Q: What does SG4 give for SnHgCs2Te4 (space group I-42m, no. 121)?
A: The hole mass (harmonic mean over directions) is 0.535 m_e.